Within DFT-r2SCAN, ordered NbW₂.₅Mo₂.₅ (C2/m) is found to have a minimum Mo–Mo interatomic distance of 2.73 angstrom, a nearest-neighbour bond length d(W–Mo) of 2.73 angstrom, a minimum W–W interatomic distance of 2.74 angstrom and a nearest-neighbour bond length d(Nb–Mo) of 2.75 angstrom.
Within DFT-r2SCAN, Y₂InSn (Amm2) is found to have a nearest-neighbour bond length d(In–Sn) of 2.93 angstrom, a nearest-neighbour bond length d(Y–In) of 3.13 angstrom and a nearest-neighbour bond length d(Y–Sn) of 3.16 angstrom.
Ag5Au3 (I-4m2) was studied in DFT-r2SCAN, where its nearest-neighbour bond length d(Ag–Au) equals 2.90 angstrom.
Within r2SCAN+rVV10, C16H17BrClNO2 (P-1) is found to have a nearest-neighbour bond length d(H–O) of 0.98 angstrom, a nearest-neighbour bond length d(C–H) of 1.08 angstrom, a nearest-neighbour bond length d(C–O) of 1.23 angstrom, a minimum C–C interatomic distance of 1.33 angstrom, a nearest-neighbour bond length d(C–N) of 1.35 angstrom and a nearest-neighbour bond length d(C–Cl) of 1.82 angstrom.
Within DFT-r2SCAN, FePtCu (Imm2) is found to have a nearest-neighbour bond length d(Fe–Cu) of 2.63 angstrom and a nearest-neighbour bond length d(Pt–Cu) of 2.63 angstrom.
Cu₃Zn₁₃ (Amm2) was studied in DFT-r2SCAN, where its nearest-neighbour bond length d(Cu–Zn) equals 2.57 angstrom and its minimum Zn–Zn interatomic distance equals 2.58 angstrom.
Pa4H15 (I-43d) was studied in DFT-r2SCAN, where its minimum H–H interatomic distance equals 2.14 angstrom and its nearest-neighbour bond length d(Pa–H) equals 2.22 angstrom.
Within r2SCAN+rVV10, Y₄N₂Te₃ (Pnna) is found to have a nearest-neighbour bond length d(Y–N) of 2.22 angstrom and a nearest-neighbour bond length d(Y–Te) of 3.06 angstrom.
Zr₆MnSi₂ (P6̄2m) was studied in DFT-r2SCAN, where its nearest-neighbour bond length d(Zr–Mn) equals 2.64 angstrom and its nearest-neighbour bond length d(Zr–Si) equals 2.83 angstrom.
Within r2SCAN+U, MgNiMnO(PO4)2 (Pnma) is found to have a nearest-neighbour bond length d(P–O) of 1.50 angstrom, a nearest-neighbour bond length d(Mn–O) of 1.72 angstrom, a nearest-neighbour bond length d(Ni–O) of 2.00 angstrom and a nearest-neighbour bond length d(Mg–O) of 2.09 angstrom.
Within DFT-r2SCAN, V₄CrRh (Cmmm) is found to have a minimum V–V interatomic distance of 2.55 angstrom, a nearest-neighbour bond length d(V–Cr) of 2.56 angstrom and a nearest-neighbour bond length d(V–Rh) of 2.56 angstrom.
KNa₂AcI₆ (R3) was studied in r2SCAN+rVV10, where its nearest-neighbour bond length d(Na–I) equals 3.15 angstrom, its nearest-neighbour bond length d(Ac–I) equals 3.27 angstrom and its nearest-neighbour bond length d(K–I) equals 3.41 angstrom.